Calculated properties

Crystal; System; Theory; Remark; Result
bare Mo(110) versus methylated amorphous SiO2 (a model of SiOCH), with 2.8 Si-CH3 and 1.4 OH per nm²; "initial uptake of MoCl5 after the inhibitor ethanol (100 Pa; a layer with a one-molecule gap in each cell wherever it stays), precursor at 10 Pa"; transition-state theory on rev-vdW-DF2//r2SCAN+rVV10 (no better than guessing on published processes); "this method missed its lab check on sticking probabilities; first steps on ideal surfaces, not a film's selectivity; one patch of a glass that a learned potential made; the slab may have a lower form; this approach missed its lab check on selectivity; uptake on Mo(110) is rough; uptake on SiOCH is rough"; "log10 of the uptake selectivity for Mo(110) over SiOCH (ratio of rates) at 250 °C 4.2; log10 of the uptake selectivity for Mo(110) over SiOCH (ratio of rates) at 400 °C 4.3; log10 of the uptake selectivity for Mo(110) over SiOCH (ratio of rates) at 550 °C 4.4"
gas-phase dissociative electron attachment e⁻ + GeH2(iPr) → GeH2⁻ + iPr; -; ωB97M-V//ωB97X-D3(BJ); not checked against measurements; 0 K thermochemical limit for the reaction 0.78 eV
rutile TiO2 supercell (8 formula units) containing 1 oxygen vacancy and 1 Mg substituting for Ti; lowest arrangement found, (101) film clamped to the lattice of RuO2, space group P1, the ideal rutile cell's axes, single domain at 0 K and fixed strain; LDA; "the same calculation in r2SCAN+rVV10 missed its lab check; for one orientation of the dopants; undoped rutile TiO2 comes out much too soft"; "average total (electronic + ionic) dielectric constant 63.2; static k value in the film thickness direction 70.3; static dielectric tensor component ε_aa 60.2; zero-frequency dielectric constant for E ∥ b 54.0; total (ionic + electronic) dielectric constant in the c direction 75.3"
bare Mo(110); "O atom (in ClMoO2; bonded to Mo, and to 3 Mo of the surface; one of 2 alike) of reacted MoO2Cl2 (split into ClMo (on Mo), 2 × O (on Mo) and Cl (on Mo)), coverage 0.89 per nm²"; PBEsol ΔSCF on r2SCAN+rVV10 geometries; "not checked against measurements; other products may be lower"; O 1s CLS vs. Mo-bonded O in gas-phase MoO2Cl2 (WF of the adsorbate-free surface added) -2.90 eV
gaseous dioxane; name: 1,4-dioxane; ωB97X-D3(BJ); -; zero-point energy 3.369 eV
clean Cu(111); reaction HfCp(OMe)3 → Hf(OMe)3* + C5H5* (HfCp(OMe)3 = (cyclopentadienyl)trimethoxohafnium), 0.88 nm² cell, gas at 10 Pa; transition-state theory on rev-vdW-DF2//r2SCAN+rVV10; "this method missed its lab check on sticking probabilities; crowded by its periodic images; with estimated vibrations"; "E_a(from adsorbed state, 250 °C) in the Arrhenius rate law 0.74 eV; log k (base 10, k in s⁻¹) for the surface reaction from the adsorbed state at 250 °C 5.4; log k_b (base 10, backward reaction, s⁻¹) at 250 °C 2.4; log10(forward TOF / s⁻¹) at 250 °C, without the back reaction -3.5"
dissociation of adsorbed SiCl3CH3 into SiCl2CH3* and Cl* on Si-terminated NbSi2(10-12); -; rev-vdW-DF2; not checked against measurements; reaction energy E_rxn, non-interacting separate adsorbates -0.92 eV
gas-phase reaction Se(NEt2)2 + NH3 → Se(NH2)(NEt2) + HNEt2; -; CCSD(T)//PBE0-D3(BJ); not checked against measurements; molar enthalpy of reaction, Δ_rH_m, at 298 K 16.9 kJ mol⁻¹
aqueous conversion of [Hg(C3H4N2)(H2O)5]²⁺ (distorted octahedral, singlet, ligand bound by 1 ring N, protonated at ring N) to [Hg(C3H4N2)(H2O)4]²⁺ (square pyramidal, singlet, ligand bound by 1 ring N, protonated at ring N); "balanced by liquid water; ligand, in any protonation state: pyrazole"; r2SCAN-D4/SMD//B3LYP-D4 with no outer waters; not checked against measurements; standard ΔG at 25 °C -4.0 kJ mol⁻¹
the gas-phase dissociative ionization e⁻ + SiMe2(OEt)2 → SiMe2(OEt)⁺ + OEt + 2 e⁻; -; PBE0-D3(BJ)//ωB97X-D3(BJ); "not checked against measurements; a structure keeps a stray imaginary mode"; 0 K thermochemical limit for the reaction 10.79 eV
interstitial hydrogen close to the interface between pseudomorphic Al0.25Ga0.75N and GaN(0001); 5.0 Å into the Al0.25Ga0.75N from interface 1, the Ga face, (0001), of GaN against Al0.25Ga0.75N, bonded to 1 N at charge +1, bonded to 1 Al + 2 Ga at charge -1; HSE06; "one site in one model; this method missed its lab check"; "E_t − E_v (+1/-1), GaN 2.77 eV; energy from the +1/-1 defect transition level up to the GaN CBM 0.44 eV; E_t − E_v (+1/-1), Al0.25Ga0.75N 2.94 eV; energy from the +1/-1 defect transition level up to the Al0.25Ga0.75N CBM 0.77 eV"
neutral Ba atom interacting with a neutral Os atom in vacuum; lowest electronic state found, spin-unrestricted; scalar-relativistic r2SCAN; -; "expectation value of the total spin-squared operator S² at r = 0.9 Å 2.00; expectation value of the total spin-squared operator S² at r = 1 Å 0.12; expectation value of the total spin-squared operator S² at r = 1.1 Å 0.00; expectation value of the total spin-squared operator S² at r = 1.2 Å 0.00; expectation value of the total spin-squared operator S² at r = 1.3 Å 0.00; expectation value of the total spin-squared operator S² at r = 1.4 Å 0.00"
Ge-Ge bond oxidation by aqueous peracetic acid (Ge cluster model Ge(GeH3)2F-GeH3); 3 further explicit waters, etchant at 1 mol/L, one-step oxidation; r2SCAN-D4/SMD//B3LYP-D4; this method missed its lab check; "free energy of the pre-reaction complex with respect to the isolated reactants at 25 °C 20.7 kJ mol⁻¹; Gibbs energy of the transition state relative to the separated reactants (3 Ge-O bonds form, Ge-Ge breaks, O-O breaks and H transfer, 25 °C) 77.5 kJ/mol; Gibbs free energy of the product complex relative to the separated reactants at 25 °C -344.8 kJ mol⁻¹"
dried amorphous SiO2, with strained, exposed Si and 1.4 free OH per nm²; "C atom (in C3H6O; bonded to O and 2 C, and to O of the surface) of reacted acetone (inserted into a surface Si-O bond), coverage 0.69 per nm²"; PBEsol ΔSCF on r2SCAN+rVV10 geometries; "not checked against measurements; one small patch, and a learned potential made the glass; the surface is metastable, as it has a lower form; other products may be lower"; core-level C 1s binding-energy shift (relative to C bonded to O and 2 C in gaseous acetone) 0.38 eV
gas-phase oxidative addition Mo(CH2CHCH2)Cp(CO) + HI → MoH(CH2CHCH2)CpI(CO); -; ωB97M-V//ωB97X-D3(BJ); this method missed its lab check on transition metals' reaction enthalpies; "H(products) − H(reactants) at 298 K -130.6 kJ mol⁻¹; ΔG_r at 1 bar and 100 °C -70.7 kJ mol⁻¹; ΔG_r at 1 bar and 200 °C -54.5 kJ mol⁻¹; ΔG_r at 1 bar and 300 °C -38.2 kJ mol⁻¹; ΔG_r at 1 bar and 400 °C -22.0 kJ mol⁻¹"
amorphous In-Ga-Zn oxide (In:Ga:Zn = 1:1:2); "Ga atom (neighbours O at 1.77, 1.83, 1.86 and 2.06 Å; nearest metal Ga at 2.74 Å; 3.21 Å from the defect) at an O vacancy (charge +2; the missing O was bonded to 2 Ga and 1 Zn; nearest metals Zn at 1.9 Å, Ga at 2.2 Å, Zn at 2.5 Å, Zn at 2.6 Å and Ga at 2.9 Å)"; HSE06 ΔSCF on r2SCAN geometries; "not checked against measurements; a learned potential made the glass; includes a lasting rearrangement of the glass; without the cell's charged background, about 0.2 eV higher per unit of positive charge"; ΔBE(Ga 2p) relative to the Ga mean in the defect-free film 0.29 eV